Cu substituting for Al at the Σ5 (210)[001] symmetric tilt grain boundary in CsCl-type RuAl, 0.84 solute atoms per nm² by r²SCAN + Landauer transport (remark: this method missed its lab check on pure metals' clean boundaries; may not be converged) => ΔγGB (specific resistance change from the clean GB) -0.060 fΩ m², ASR (area-specific resistance) 1.75 fΩ m², ⟨R⟩, average electron reflection probability 70.0 %, G/A (Landauer) 0.4007 ×10¹⁵ S/m²
copper substituted for nickel at the (101) twin boundary in MnP-structured NiSi, 1.98 solute atoms per nm² by PBEsol + Landauer transport (remark: the same calculation in r2SCAN missed its lab check on pure metals' clean boundaries; a lower structure may exist; may not be converged) => ΔγGB (specific resistance change from the clean GB) -0.51 fΩ m², ASR (area-specific resistance) 1.10 fΩ m², ⟨R⟩, average electron reflection probability 40.9 %, G/A (Landauer) 0.3735 ×10¹⁵ S/m²
Cl at the Σ3 (111)[1-10] symmetric tilt grain boundary (coherent twin) in fcc Rh, substituting for Rh, 5.33 solute atoms per nm² by r²SCAN + Landauer transport (remark: this method missed its lab check on pure metals' clean boundaries; may not be converged) => ΔγGB (specific resistance change from the clean GB) 0.292 fΩ m², ASR (area-specific resistance) 0.366 fΩ m², ⟨R⟩, average electron reflection probability 44.8 %, G/A (Landauer) 1.225 ×10¹⁵ S/m²
Zn-decorated Σ9 (114)[1-10] symmetric tilt grain boundary in fcc Cu, substituting for Cu, 0.92 solute atoms per nm² by r²SCAN + Landauer transport (remark: this method missed its lab check on pure metals' clean boundaries; a lower structure may exist; may not be converged) => ΔγGB (specific resistance change from the clean GB) 0 fΩ m², ASR (area-specific resistance) 0.117 fΩ m², ⟨R⟩, average electron reflection probability 11.7 %, G/A (Landauer) 0.9997 ×10¹⁵ S/m²
H-doped Σ5 (310)[001] symmetric tilt grain boundary in bcc W, interstitial, 1.26 solute atoms per nm² by PBEsol + Landauer transport (remark: the same calculation in r2SCAN missed its lab check on pure metals' clean boundaries; may not be converged) => ΔγGB (specific resistance change from the clean GB) 0 fΩ m², ASR (area-specific resistance) 1.03 fΩ m², ⟨R⟩, average electron reflection probability 49.5 %, G/A (Landauer) 0.4802 ×10¹⁵ S/m²
Mg at the Σ11 [1-10] symmetric tilt grain boundary with (332) boundary plane in fcc Al, substituting for Al, 0.89 solute atoms per nm² by PBEsol + Landauer transport (remark: the same calculation in r2SCAN missed its lab check on pure metals' clean boundaries; may not be converged) => ΔγGB (specific resistance change from the clean GB) 0.002 fΩ m², ASR (area-specific resistance) 0.313 fΩ m², ⟨R⟩, average electron reflection probability 31.4 %, G/A (Landauer) 1.004 ×10¹⁵ S/m²
Sn at the Σ9 (114)[1-10] symmetric tilt grain boundary in fcc Ir, substituting for Ir, 0.8 solute atoms per nm² by PBEsol + Landauer transport (remark: the same calculation in r2SCAN missed its lab check on pure metals' clean boundaries; a lower structure may exist; may not be converged) => ΔγGB (specific resistance change from the clean GB) -0.014 fΩ m², ASR (area-specific resistance) 0.529 fΩ m², ⟨R⟩, average electron reflection probability 52.1 %, G/A (Landauer) 0.9863 ×10¹⁵ S/m²
Co_Sc at the Σ3 (112)[1-10] STGB in L1₂ Al₃Sc, 1.22 solute atoms per nm² by r²SCAN + Landauer transport (remark: this method missed its lab check on pure metals' clean boundaries; what a magnetic solute adds depends strongly on the functional; the functionals differ on the solute's moment; may not be converged) => ΔγGB (specific resistance change from the clean GB) 0.2 fΩ m², ASR (area-specific resistance) 1.98 fΩ m², ⟨R⟩, average electron reflection probability 52.7 %, G/A (Landauer) 0.2659 ×10¹⁵ S/m²
Ag on the Al site at the (112)[1-10] symmetric tilt grain boundary of θ-CuAl₂, 1.21 solute atoms per nm² by PBEsol + Landauer transport (remark: the same calculation in r2SCAN missed its lab check on pure metals' clean boundaries; may include another fault beside the boundary; a lower structure may exist; may not be converged) => ΔγGB (specific resistance change from the clean GB) 0.015 fΩ m², ASR (area-specific resistance) 0.531 fΩ m², ⟨R⟩, average electron reflection probability 35.3 %, G/A (Landauer) 0.6646 ×10¹⁵ S/m²
Ta on the Ti sublattice at the (113) twin in C54 TiSi₂, 2.79 solute atoms per nm², with a the shortest axis and c the longest by r²SCAN + Landauer transport (remark: this method missed its lab check on pure metals' clean boundaries; the solute hardly binds there; the solute's site lies off the boundary plane; may not be converged) => ΔγGB (specific resistance change from the clean GB) 0.24 fΩ m², ASR (area-specific resistance) 1.91 fΩ m², ⟨R⟩, average electron reflection probability 53.4 %, G/A (Landauer) 0.2795 ×10¹⁵ S/m²